Simulation summary

Compound & System & Method & Remark & Result \\
\hline
H loss from Ru(C6H6)(chd)* to give Ru(cyclo[CCHCHCHCHCH])(chd)*, with H left adsorbed, on Ru(0001) already covered by 3.8 adsorbed CO per nm² & 1.59 nm² cell, chd: 1,3-cyclohexadiene & optB88-vdW//rev-vdW-DF2 & the same calculation in rev-vdW-DF2 missed its lab check on clean surfaces' barriers; an adsorbate's ring lies on the surface, and has nearly left its metal & reverse Ea relative to isolated adsorbed products 3.11 eV \\
hydroxylated monoclinic-phase HfO2(-111) slab with 2.3 on-top OH, 2.3 bridging OH and 2.3 H2O per nm² & reaction O-H* + MgCp2 → O-Mg(C5H5)* + CpH (first ligand exchange), periodic surface cell, 1.31 nm² & ωB97M-V//r²SCAN+rVV10 & r2SCAN+rVV10 missed its lab check on barriers; a higher saddle may lie on the way & ΔE‡ measured from the infinitely separated reactants -0.81 eV; barrier for the back reaction of the adsorbed products 1.05 eV \\
grain-boundary Ta in fcc Cu (Σ9 asymmetric tilt, planes (111)/(-1-15), axis [1-10]) & solute at the most compressed Cu site of the GB, 1 atom per 1.00 nm² & DFT (r2SCAN) & this method missed its lab check & E_seg relative to a substitutional site in bulk Cu (negative if bound) 0.39 eV \\
β-ZrF4(100) with one ZrF4 adunit & reaction Zr(NH2)3* + F* → ZrF(NH2)3(g) at the added Zr atom (originally bonded to 6 F), 1.54 nm^2 surface supercell & RPBE//r²SCAN+rVV10 & not checked against measurements; a state may be metastable & ΔE_des of the etch product 0.96 eV \\
O vacancy in the interface region of SiO2 on relaxed Si0.5Ge0.5(001) & within amorphous SiO2 at 3.1 Å from interface 1, bonded neighbors of site: 2 Si, EF − EV(Si0.5Ge0.5) = 0, vs. molecular O2 & hybrid DFT (HSE06) & one site in one model; not converged with the cell's size; not checked against measurements & E^f (q = +2) 8.81 eV \\
CuAu-type InGaAs2 & gallium-site silicon complexed with an arsenic vacancy defect (Si_Ga–Vac_As), In and Ga in alternate (001) planes (the real alloy is mostly random), charge 0, Cs symmetry, local vibrational mode: the 2nd highest of 3 & RPBE at r²SCAN's lattice & - & harmonic frequency calculated in the 64-atom host supercell with one k-point 300 1/cm \\
wurtzite AlN & aluminum-site hafnium complexed with aluminum-site hafnium (Hf_Al–Hf_Al), charge -2, atom: Al with 4 N at 1.76 to 1.90 Å, 3.4 Å from the defect & HSE06 ΔSCF on r²SCAN geometries & such values missed their lab check, which had only other elements & Al 2p core-electron binding energy shift (ΔCEBE) relative to the pristine lattice -1.55 eV \\
a shorted capacitor of tetragonal (P4mm) PbTiO3 (001) between Co-ended CoAl(001) electrodes & 16 cation planes thick, ending in TiO2 below and PbO above, CsCl-type CoAl strained to fit the film, abrupt single-domain model, polarized away from the top interface & r²SCAN+rVV10 & not checked against measurements; sensitive to spin; carriers spilled into the film in r2SCAN+rVV10, so barriers and fields reflect a pinned band edge, not the interface & electric displacement at the centre of the film 75.9 μC/cm2 \\
amorphous In-Ga oxide (In:Ga = 1:5) & O atom (bonded to 1 In and 2 Ga; to 2 Ga without the defect; 2.67 Å from the defect) at interstitial H (charge -1; as H on metal; nearest metals In at 1.7 Å, Ga at 2.3 Å, Ga at 2.7 Å, Ga at 2.9 Å and Ga at 3.0 Å) & DFT (r2SCAN) & such values missed their lab check; a learned potential made the glass; usually not the lowest form at this charge; includes a lasting rearrangement of the glass & ¹⁷O NMR quadrupolar coupling parameter C_Q 5.28 MHz; EFG asymmetry parameter η 0.26 \\
ceria (CeO2) & cerium-site strontium (Sr_Ce) & r²SCAN with HSE06 band edges & a charge may not be stable; a further charge may be stable & most positive stable charge state 2 e \\
amorphous In-Ga-Zn oxide (In:Ga:Zn = 3:2:1) & O atom (bonded to 1 In and 2 Ga at 1.83 to 2.13 Å), defect-free, quenched sample 3 & HSE06 on r²SCAN geometries & such values missed their lab check; a learned potential made the glass & ¹⁷O NMR quadrupolar coupling parameter C_Q 6.39 MHz \\
Sb_5 cluster on a 1T-HfS2 monolayer & energetically preferred 3D or upright adsorption geometry & r²SCAN+rVV10 & - & shortest Sb-Sb internuclear distance in the cluster 2.82 Å; distance to the nearest surface S atom 2.61 Å; sum of the Bader charges of the cluster atoms 0.70 e; cluster-projected net spin moment, Hirshfeld scheme 0.0 μ_B; cluster adhesion energy referenced to the unrelaxed gas-phase cluster in its supported shape (positive means bound) 1.22 eV \\
H interstitial close to the Si(001)/Si2N2O interface & 1.0 Å into the Si from interface 1, bonded to 1 Si at charge +1, bonded to 1 Si at charge -1 & hybrid DFT (HSE06) & one site in one model; one charge is only metastable; includes a wider rearrangement of the stack; this method missed its lab check; includes rebonding & energy level above the valence band of silicon for a vertical change of charge state from 0 to +1 0.40 eV; Franck-Condon relaxation energy in charge state +1 after the vertical transition from 0 2.83 eV; mass-weighted displacement ΔQ between charge states +1 and 0 13.0 amu^½ Å \\
cluster of 6 platinum atoms on the otherwise adsorbate-free (110) face of rutile TiO2 & not reacted with the substrate & HSE06+D3(BJ)//r²SCAN+rVV10 & the same calculation in r2SCAN+rVV10 missed its lab check; the program warned about an electronic state; depends on the slab's thickness & energy of the non-flat (heaped or upright) geometry referenced to the flat-lying geometry -0.62 eV \\
a bilayer of GaSe-type Ga2SSe (Se-Ga-Ga-S from the bottom) on GaS in AbbA BaaB stacking & sites lettered from the bottom, anions in capitals, strained to a common lattice & HSE06-D3(BJ) on r²SCAN+rVV10 geometries & not checked against measurements & dipole potential step (upper vacuum relative to lower vacuum) -207.9 mV \\
saddle point for the gas-phase InCl3 + GeH4 → InHCl2 + GeH3Cl ligand-exchange reaction & via the spin-singlet route & ωB97X-D3(BJ) & - & length of the forming Ge–Cl bond 2.53 Å; Mayer bond order of the incipient Ge···Cl bond 0.48 \\